wurtzite GaN (P63mc), interstitial Ag, charge +2, spin 1/2, about Cs symmetry, nucleus: Ga with 4 N at 1.85 to 2.11 Å, 1 Ag at 2.35 Å and 3 Ga at 2.58 to 2.67 Å, part of the defect, 3.54 Å from the atom with the most spin by HSE06 (remark: the isotropic part lacks core polarization) -> A_iso(⁶⁹Ga) 13.9 MHz, ⁶⁹Ga anisotropic hyperfine parameter b (A∥ = a + 2b) 0.65 MHz
β-Ga2O3 (C2/m), defect pair of a substitutional titanium impurity at the gallium site and a substitutional silicon impurity at the gallium site, charge +1, spin 1/2, on the Ga site with 4 O at a mean 1.84 Å and the Ga site with 6 O at a mean 2.00 Å, about Cs symmetry, nucleus: Ga with 4 O at 1.83 to 1.87 Å, 3.46 Å from the atom with the most spin, mean of 2 alike by HSE06 (remark: rough, as it's sensitive to the k-mesh; the isotropic part lacks core polarization) -> A_iso(⁶⁹Ga) 5.12 MHz, ⁶⁹Ga anisotropic hyperfine parameter b (A∥ = a + 2b) 0.53 MHz
zinc-blende GaP (F-43m), Mg on Ga's site next to a vacancy of P, charge +1, spin 1/2, about C3v symmetry, nucleus: Ga with 3 P at 2.32 Å, with the most spin, mean of 3 alike by r2SCAN on HSE06 geometries (remark: this charge is never the stable one; the isotropic part lacks core polarization; in a test radical the isotropic part was over 25% off the all-electron value) -> A_iso(⁶⁹Ga) 55.6 MHz, ⁶⁹Ga anisotropic hyperfine parameter b (A∥ = a + 2b) 31.6 MHz
cubic GaAs, defect pair of the arsenic vacancy and a substitutional carbon impurity at the arsenic site, charge -1, spin 1/2, about C1 symmetry, nucleus: Ga with 3 As at 2.50 to 2.61 Å and 1 Ga at 2.84 Å, 3.56 Å from the atom with the most spin by PBEsol on HSE06 geometries (remark: this charge is never the stable one; the isotropic part lacks core polarization) -> A_iso(⁶⁹Ga) 247 MHz, ⁶⁹Ga anisotropic hyperfine parameter b (A∥ = a + 2b) 6.53 MHz